First-principles data

crystal & space group & system & theory & remark & result \\
\hline
vanadium carbide V$_{4}$C$_{3}$ & Cmmm & neutral vanadium-site vacancy ($\mathrm{v_{V}}$) (4-fold site), 28 atoms per supercell & TM & - & density of states within about 0.4 eV of the Fermi level 0.584 states/eV per atom \\
ordered Ta$_{1.5}$Nb$_{1.5}$Pt & R32 & - & SOGGA & - & density of states within about 0.4 eV of the Fermi level 1.001 states/eV per atom \\
Mn2B & I4/mcm & - & r2SCAN meta-GGA & - & density of states within about 0.4 eV of the Fermi level 0.925 states/eV per atom \\
Zr$_{3}$In intermetallic & P6$_{3}$/mmc & - & HISS & doubtful: the average over energy may be far from the value at the Fermi level itself, and can even change the other way & density of states within about 0.4 eV of the Fermi level 0.679 states/eV per atom \\
NbIr$_{4}$Al$_{5}$ intermetallic & P4/mmm & - & GGA-PBEsol & - & density of states within about 0.4 eV of the Fermi level 0.288 states/eV per atom \\
tantalum niobium nitride Ta$_{2}$NbN$_{3}$ & P6$_{3}$/mmc & neutral N-site vacancy (VN) (next to 6 Ta), 48 atoms per supercell & HSE06 hybrid DFT & - & density of states within about 0.4 eV of the Fermi level 0.233 states/eV per atom \\
PdNiGa intermetallic & P4/nmm & substitutional Zn on the Ga site (ZnGa), 1 of 8 replaced & r2SCAN+SOC & - & density of states within about 0.4 eV of the Fermi level 0.616 states/eV per atom \\
BaCaLa2Rh & P2/m & Cd substituting for Ca, 1 in 6 & HSE06 hybrid DFT & - & density of states within about 0.4 eV of the Fermi level 0.738 states/eV per atom \\
tungsten germanide WGe$_{2}$ & I4/mmm & substitutional Cu on the Ge site (CuGe), 1 of 18 replaced & DFT-LDA & - & density of states within about 0.4 eV of the Fermi level 0.327 states/eV per atom \\
Ti$_{3}$Sn intermetallic & Pm-3m & substitutional Cu on the Ti site (CuTi), 1 of 24 replaced & r2SCAN+rVV10 & - & density of states within about 0.4 eV of the Fermi level 1.298 states/eV per atom \\
Mn3Pd4In & I4/mmm & Ga substituting for In, 1 in 4 & GGA-PBEsol & - & density of states within about 0.4 eV of the Fermi level 0.410 states/eV per atom; spin polarisation near the Fermi level 0.61 %; net spin moment of the cell 0.108 μB; largest spin moment on one atom 3.891 μB \\
scandium silicide Sc$_{3}$Si$_{5}$ & P31m & - & AM05 & - & density of states within about 0.4 eV of the Fermi level 0.360 states/eV per atom \\